Compound & Space group & System & Method & Remark & Result \\
\hline
a-InGaZnO (In:Ga:Zn = 10:1:1) & - & O atom (bonded to 4 In; 3.85 Å from the defect) at interstitial H (charge +1; as a hydroxyl; nearest metals In at 2.6 Å, In at 2.6 Å, Zn at 2.7 Å, In at 2.8 Å and In at 3.3 Å) & r2SCAN & not checked against measurements; a learned potential made the glass; without the cell's charged background, about 0.2 eV higher per unit of positive charge; with the core hole its sign may differ & initial-state contribution to the O 1s binding energy shift from the average over O atoms in the defect-free film -0.07 eV; ΔEB(O 1s, initial state) with respect to the same site in the defect-free cell 0.26 eV \\
HfO2 (polar orthorhombic, No. 29) doped with Ca and Ta on 3.12% and 6.25% of the cation sites respectively & - & fully relaxed, one Hf29Ta2CaO64 special quasirandom structure (SQS), single-domain, x_1 along the long axis and x_3 along P, with P referenced to fluorite & LDA & not checked against measurements & piezoelectric strain constant d33 -2.5 pm/V; piezoelectric strain constant d31 -1.6 pm/V; piezoelectric strain constant d32 -1.8 pm/V; piezoelectric strain constant d15 -1.5 pm/V; piezoelectric strain constant d24 7.7 pm/V; effective d33,f of a film clamped by its substrate, along c -3.67 pm/V \\
Ge4Se3S & P-1 & tin on the sulfur site, chemically ordered alloy & DD-RSH-CAM & - & nearest-neighbour distance dNN of Sn (neighbour: Ge), charge -1 2.70 angstrom; distance of the Sn atom from the lattice site, charge -1 0.22 angstrom; nearest-neighbour distance dNN of Sn (neighbour: Ge), charge -2 2.69 angstrom; distance of the Sn atom from the lattice site, charge -2 0.14 angstrom \\
gaseous GaC14H33O4Si, the monomer of Ga2(C12H27O4Si)2(Me)4 (C12H27O4Si has SMILES CC(C)(C)O[Si]([O-])(OC(C)(C)C)OC(C)(C)C) & - & from the crystal with space group Pnn2, 2 formula units per primitive cell, hypothetical packing copied from the Al analogue & rev-vdW-DF2 & - & dipole moment 1.95 D \\
LiNbO3-type LiTaO3 & - & magnesium on the lithium site & HSE06 & a less sure level; may be too deep; the host's gap is unsure; this method missed its lab check & charge-state transition level (+/0) under the CBM 0.18 eV \\
reaction Sc(MeCp)3* → Sc(MeCp)2* + (MeCp)* on Al/Sc-terminated Al3Sc(111) precovered with 2.5 CH3CH(CH2)CH3 per nm² & - & supercell area of 2.03 nm² & rev-vdW-DF2 & this method missed its lab check on clean surfaces' barriers; the barrier may be too high, as the path starts above the reactants' lowest state; only an estimate, as no saddle converged & transition-state energy relative to the adsorbed reactant 1.37 eV \\
hydroxylated α-Al2O3(0001), with 15.3 bridging OH per nm² & - & band of the antisymmetric Si-C stretch of CH3 bonded to Si (mixed with the Al-O stretch of OH bonded to two Al; rock of CH3 bonded to Si; 2 modes per cell) at the reacting site after the step O-H* + SiMe3(NMe2) → O-SiMe3* + HNMe2, 1.4 nm² cell & PBEsol & not checked against measurements; the product may have lower forms; rough, from few k-points & infrared band strength per cell, summed over the two in-plane axes 5.6 km/mol \\
carbon-doped oxide (SiCOH) with one CH3 for every three Si (amorphous Si30C10O55H30 model) & - & reaction Si-CH3 + H2S → Si-SH + CH4 of one molecule with one Si-CH3 bond, at one 1.84 Å bond picked for a low product, with the attacked Si bonded to 3 O and 1 C, and the leaving C to 3 H and 1 Si at angles of 110°, 111° and 112° to the bond, with the molecule beside it, before it reacts & r2SCAN+rVV10 & the glass is a bond-switching model & net Bader charge of the silicon atom under attack 3.15 e; net atomic charge of the leaving C from Bader analysis -0.82 e; net atomic charge of the molecule's S from Bader analysis 0.05 e; Bader charge on the transferred H atom -0.02 e \\